W2Ti2Si3Ge in Pmm2
functional: SCAN
remark: doubtful: it includes the strain energy of another functional's geometry
formation energy: -0.23 eV/atom

InGaSb2 in No. 156
functional: PBEsol
volume: 31.5 Å³/atom

B2 AlNi
functional: PBE
density of states within about 0.2 eV of the Fermi level: 0.425 states/eV per atom
mean Fermi velocity: 7.260 10⁵ m/s

MgZnCl4 in No. 65
functional: RPBE
volume: 24.1 Å³/atom

MgInGaSnN4 in No. 6
functional: PBEsol
lattice constant a: 5.464 Å
lattice constant b: 3.364 Å
lattice constant c: 5.925 Å
density: 5.848 g/cm³
mean distance to the nearest neighbour: 2.020 Å
β of the conventional cell: 90.17 °

SnGeSiN4 in No. 6
functional: PET-OMAD-S (machine-learned potential)
bulk modulus: 160 GPa

MgCdZn2S4 in No. 156
functional: PBEsol
calculated smallest direct gap: 1.471 eV

LiCuFBr in No. 160
functional: PBE
formation energy: -1.41 eV/atom

WSe3 in P-421m, +1.6% biaxial strain in the (001) plane, other dimensions held
functional: PBE+D3(BJ)
energy relative to the unstrained cell: 0.870 meV/atom
mean in-plane stress, positive in tension: 0.297 GPa

PtSe2, sheet, +0.75% biaxial strain in its plane
functional: PBEsol
remark: without LO-TO splitting
highest zone-center phonon: 230 cm-1

HfO2 (hafnium dioxide) in No. 29, +2.4% strain along the [100] axis, no transverse cell relaxation
functional: PET-OMat-S (machine-learned potential)
lowest optical phonon at the zone centre (negative if imaginary): 107.1 cm⁻¹

MgVHg6 in No. 187
functional: r2SCAN
magnetic moment: 0.43 μB/atom